Simulation summary

Crystal, Space group, Functional, Electron density of states mass [m_e], Effective density of conduction states at 300 K [per cm³], Distance to the next conduction band [eV], Hole mass [m_e], Hole density of states mass [m_e], Effective density of valence states at 300 K [per cm³]
Ba3SeTe2, #164, r²SCAN+rVV10, 0.99, 2.5e+19, 1.26, 0.77, 1.3, 3.6e+19